Simulation summary

Ga4Se3S in P3m1
functional: PBE+D3(BJ)
lattice constant a: 3.728 Å
lattice constant c: 15.73 Å

anti-NiAs-type niobium mononitride, Mo_Nb center, substitution level 1/18
functional: DFT-PBE
lattice constant a: 2.976 Å
lattice constant c: 5.570 Å
mean distance from the doped site to its 6 nearest neighbours: 2.188 Å
change in volume per atom: -0.323 %